1. anatase TiO2 with 1 Y for Ti and 1 P for Ti in 16 formula units, lowest arrangement found, stress-free, space group Pm: r2SCAN+rVV10 (remark: not checked against measurements) mean Ti–X distance (X = bonded atom) 1.936 Å, effective coordination number of Ti 5.6, mean Y–X distance (X = bonded atom) 2.196 Å, effective coordination number of Y 5.3, mean P–X distance (X = bonded atom) 1.556 Å, effective coordination number of P 4
2. amorphous In-Ga-Zn oxide (In:Ga:Zn = 1:1:2), O atom (bonded to 1 Ga and 2 Zn; 2.93 Å from the defect) at an O vacancy (charge 0; the missing O was bonded to 2 In, 1 Ga and 1 Zn; nearest metals Ga at 1.6 Å, In at 1.9 Å, Zn at 2.3 Å, In at 2.7 Å and Ga at 3.0 Å): DFT-r2SCAN (remark: not checked against measurements; a learned potential made the glass; includes a lasting rearrangement of the glass; with the core hole its sign may differ) initial-state O 1s binding energy relative to the average for oxygen in the defect-free film -0.30 eV, defect-induced initial-state shift in the O 1s binding energy of the same atom -0.01 eV
3. clean GaAs(110) slab, surface As atom (bonded to 3 Ga, and to Si of the adsorbate; 0.4 Å below the adsorbate-free surface's top heavy atom) beside reacted SiHCl3 (split into Cl2HSi (on As) and Cl (on Ga)), adsorption density 0.74 nm⁻²: PBEsol ΔSCF on r2SCAN+rVV10 geometries (remark: its lab check passed, but had no case like this; other products may be lower) As 3d5/2 binding energy shift relative to the substrate peak 0.46 eV
4. zircon-type ZrSiO<sub>4</sub>, hydrogen–hydrogen defect pair (H<sub>i</sub>–H<sub>i</sub>), charge -1, spin 1/2, about C1 symmetry, nucleus: O with 1 Si at 1.61 Å and 2 Zr at 2.22 to 2.23 Å, 2.23 Å from the atom with the most spin: r2SCAN on HSE06 geometries (remark: this charge is never the stable one; in a test radical the isotropic part was over 25% off the all-electron value) isotropic hyperfine parameter a for ¹⁷O 0.66 MHz, axial component of the ¹⁷O hyperfine tensor, (A∥ − A<sub>iso</sub>)/2 -0.71 MHz
5. monoclinic HfO<sub>2</sub> in P2<sub>1</sub>/c, monoclinic, oxygen–hydrogen defect pair (O<sub>i</sub>–H<sub>i</sub>), μ<sub>tot</sub>(q = 0) = 1 μB, μ<sub>tot</sub>(q = -1) = 0 μB: DFT-r2SCAN (remark: one charge is never the lowest (negative U); the host also self-traps holes; such energies were too low in their lab check) vertical valence-band-to-defect transition energy, initial charge 0 2.52 eV
6. α-Al<sub>2</sub>O<sub>3</sub> in R-3c, rhombohedral, yttrium–hafnium defect pair (YAl–HfAl), charge 0, spin 1/2, about C3 symmetry, nucleus: Y with 6 O at 2.09 to 2.28 Å, part of the defect, 2.82 Å from the atom with the most spin: PBEsol on HSE06 geometries net unpaired spin inside the atomic Voronoi polyhedron 0.183 electrons
7. cubic diamond (C), beryllium–beryllium defect pair (BeC–BeC), charge +1, spin 1/2, about Cs symmetry, nucleus: Be with 3 C at 1.80 to 1.86 Å and 1 Be at 1.84 Å, part of the defect, 1.8 Å from the atom with the most spin: r2SCAN on HSE06 geometries ⁹Be isotropic hyperfine interaction constant a 9.32 MHz, axial component b of the beryllium-9 hyperfine tensor (A∥ = A<sub>iso</sub> + 2b) -1.72 MHz, ⁹Be nuclear quadrupolar coupling constant C<sub>Q</sub> 0.30 MHz, net unpaired spin inside the atomic Voronoi polyhedron 0.059 electrons
8. gallium zinc oxide (amorphous, 5 Ga per 1 Zn), O atom (neighbours Ga at 1.88 Å (which has 4 O), Ga at 1.90 Å (5 O), Ga at 1.91 Å (4 O); 2.16 Å from the defect) at an O vacancy (charge +2; the missing O was bonded to 2 Ga and 1 Zn; nearest metals Ga at 2.1 Å, Ga at 2.5 Å, Zn at 2.6 Å, Ga at 2.9 Å and Ga at 3.3 Å), convolved with a 1 eV broadening function, energies calibrated on the observed peak of ZnO: r2SCAN with half a core hole (remark: not checked against measurements; a learned potential made the glass; includes a lasting rearrangement of the glass) O K-edge absorption intensity at the top of peak 1 of 2 (as a cross section) 1.38 Mb, O K-edge XANES peak height (absolute cross section, 2nd of 2 peaks) 1.30 Mb